Calculations on the band of the C-C stretch of CH3 bonded to C (mixed with the C-C stretch of CH2 bonded to C and Si; one mode per cell) at the reacting site after the step O-H* + Si(nPr)(OMe)3 → O-Si(nPr)(OMe)2* + MeOH on α-cristobalite SiO2(101) with 4.9 single silanols per nm² (1.6 nm² cell) with r²SCAN+rVV10 (remark: not checked against measurements; the product may have lower forms) yield an integrated IR absorption intensity per cell, polarised along the surface normal of 0.8 km/mol. With rev-vdW-DF2, we obtain for the reaction Hf(CH₃NCH₂)* → Hf* + CH₃NCH₂* on Si-terminated HfSi(210) (axes b < c < a) (remark: the saddle has no imaginary mode on a rigid slab) a breaking Hf-N bond distance at the TS of 3.95 Å, a net adsorbate charge at the transition state from Bader analysis of -0.75 e and a ZPE correction to E_a,fwd of -0.01 eV. With HSE06 on r²SCAN geometries, we obtain for an O atom (bonded to 2 Ga and 1 Zn at 1.84 to 2.03 Å) in amorphous Ga-Zn oxide (Ga:Zn = 2:1) (defect-free, quenched sample 8) (remark: such values missed their lab check; a learned potential made the glass) an oxygen-17 quadrupolar coupling C_Q of 5.58 MHz. With rev-vdW-DF2, we obtain for O2 adsorbed on Ir(211) precovered with 1.6 acac per nm² (1.82 nm² cell, acac: acetylacetonate) (remark: an adsorbed state may be short-lived; only a state on top of the layer, and a chemisorbed one may have been missed; the layer has a lower arrangement that the search missed; the search may have missed a lower arrangement of the layer) a net adsorbate charge (Bader partitioning of the electron density) of -0.19 e, a work function change upon adsorption, ΔΦ of 0.16 eV and a highest-frequency harmonic mode of the adsorbate of 1360 cm^-1. With r²SCAN, we obtain for a helium interstitial defect in W (tungsten) (space group Pm3̄n) (other low-energy He position, CN = 4 (W), 1.79 Å to the nearest regular W lattice site) (remark: rough, from a coarse k-mesh) a V_rel of 5.3 Å3. With HSE06, we obtain for magnesium-site cobalt in rocksalt magnesia (charge -1, spin 1, about Oh symmetry, nucleus: Mg with 6 O at 2.01 to 2.11 Å, 4.22 Å from the atom with the most spin, mean of 6 alike) (remark: the isotropic part lacks core polarization) an isotropic HFCC of magnesium-25 of -1.00 MHz and an anisotropic ²⁵Mg hyperfine coupling constant b (A∥ = a + 2b) of -0.12 MHz. With r²SCAN with half a core hole, we obtain for an O atom (neighbours Ga at 1.84 Å (which has 4 O), Ga at 1.85 Å (4 O), Zn at 1.98 Å (4 O)) in gallium zinc oxide (amorphous, 1 Ga per 1 Zn) (pristine, quenched model 1, 1 eV broadening, energies calibrated against the measured ZnO peak) (remark: such values missed their lab check; a learned potential made the glass) an oxygen K-edge photoabsorption onset (defined by σ reaching 0.25 Mb) of 532.85 eV, a center of gravity of the O K-edge absorption from 528 to 548 eV of 539.26 eV, a X-ray absorption peak energy E_p (O K edge, 1st of 3 peaks) of 535.3 eV, an O K-edge photoabsorption peak location (no. 2 of 3) of 538.7 eV and an energy of the 3rd of 3 peaks in the O K-edge XAS spectrum of 545.6 eV. Calculations on the reaction H2O(g) → O(surface) + H2(g) on 4H-SiC(112̄0), clean before adsorbing 22.4 O nm⁻² (lateral cell area of 1.07 nm²) with RPBE//r²SCAN+rVV10 (remark: r2SCAN+rVV10 missed its lab check on metals; a lower structure may exist; a rebuilt layer, which a real surface needn't reach) yield an average ΔE of reaction over the coverage range from zero to the present coverage of -0.69 eV. Calculations on the recoil ejection of F from the surface of fluorinated monoclinic ZrO₂(1̄11) at a coverage of 18.0 F nm⁻² (8.146 eV F recoil perpendicular to and away from the surface, site 0.86 Å below the outermost atom, 2 F–Zr surface bonds, cell area 1.33 nm², 0 K, one run) with r²SCAN molecular dynamics yield a backward pull on the F atom 65.6 fs into the trajectory of 0.23 eV/Å. With ωB97M-V//ωB97X-D3(BJ), we obtain for gaseous Co(acac)(C4H6) (name: (acetylacetonato)(butadiene)cobalt) (remark: spin-contaminated) a cobalt 3d content of the orbital vacated by vertical electron removal of 94 %, a carbon 2p content of the orbital vacated by vertical electron removal of 5 % and an RMS radius of the vertically ionized orbital of 1.0 Å. Calculations on the aqueous cleavage of the Si-Si bond of SiF3-SiH2SiH3 (a cluster model of silicon) by OH⁻ (3 further explicit waters, etchant at 1 mol/L, associative path) with ωB97M-V/C-PCM//B3LYP-D4 (remark: this method missed its lab check; no saddle was found, so a constrained structure stands in for it) yield a Gibbs free energy of the first transition state (Si-O bond formation) relative to the separated reactants at 25 °C of 43.3 kJ mol⁻¹. With RPBE//r²SCAN+rVV10, we obtain for the etch step (*Si)2SiCl2 + F2(g) → (*Si)SiCl2F + *SiF (F2 breaking the Si-Si back bond; once the site has reacted with 1 Cl2) on Cl-terminated Si(111) with one Cl per top-layer Si atom (lateral cell area of 1.15 nm²) (remark: not checked against measurements; an adsorbed atom starts beneath the surface; includes the strain of a crowded layer) an adsorption energy before reaction (negative if bound) of 0.03 eV. With r²SCAN, we obtain for an O vacancy in amorphous InGaZnO4 of low density (5.24 g/cm³) (168-atom sample no. 2) (remark: a learned potential made the glass; not checked against measurements; the RPA puts such levels lower in energy) a defect level +2/0 below E_C (positive = below the CBM), with each charge state at its minimum-energy site of -0.18 eV. Calculations on the reaction W-O + HF → W-F + H-O of one molecule with one W-O bond in WO₃ in non-crystalline form (1.69 Å W–O, a typical choice, attacked W with 6 O around it, leaving O with 1 W around it) with rev-vdW-DF2 on r²SCAN+rVV10 geometries (remark: barely checked against measurements; a learned potential made the glass; its cells are open ones, with large voids; probably about 0.2 eV too low, to judge by coupled cluster on molecules; the search is unsure in glasses with a metal; the attacked bond doesn't fully break) yield an E_TS (vs. free gas + empty glass) of 0.66 eV and a reaction barrier measured from the molecule's most stable state beside the bond of 1.05 eV. Calculations on HfSi₂ (hafnium disilicide) (space group Cmcm) (C49 structure with c < a < b, stretched along [010], all other stresses fully relaxed) with r²SCAN (remark: not checked against measurements) yield an engineering tensile strain at peak stress of 20 %. Calculations on a Zn atom (bonded to 4 O at 1.93 to 2.09 Å) in amorphous 3:1:1 indium-gallium-zinc oxide (sample 8, generated by quenching, no defect introduced) with r²SCAN (remark: such values missed their lab check; a learned potential made the glass) yield a ⁶⁷Zn C_Q of 29.7 MHz and an asymmetry η_Q of the quadrupole coupling tensor of 0.60.